DFT-PBEsol gives YSc3Pd8Cu4 (space group #71) (+1.5% uniaxial strain along [001]) a density of states within about 0.4 eV of the Fermi energy of 0.321 states/eV per atom, a strain energy of 1.371 meV/atom and a uniaxial stress (tension positive) of 2.000 GPa.
PBEsol+DMFT gives Zr4NiGaN2 (space group #187) a long-time d-shell moment in the paramagnet (maximum over sites) of 0.068 μ_B, a largest unscreened (instantaneous) d-shell local moment of 1.032 μ_B and a quasi-particle mass in units of the bare band mass of 1.050.
DFT-HSE06 gives Y4PAsSb2 (space group #10) (on the lattice of Sc4PAsSb2) a density of states within about 0.2 eV of the Fermi energy of 0.107 states/eV per atom.
optB86b-vdW predicts that BaIrPb (space group P4/nmm) (at 4 GPa) has a density of states within about 0.2 eV of the Fermi energy of 0.732 states/eV per atom.